ScNiGe (scandium nickel germanide) in Pnma, no. 62 by r²SCAN → λ$_{ep}$ 0.37, share of the total EPC constant due to the three lowest-frequency phonon branches 22 %, superconducting T$_{c}$ 0.15 K, anisotropic superconducting transition temperature 0.17 K, superconducting transition temperature from the McMillan formula 0.18 K, T$_{c}$^AD 0.18 K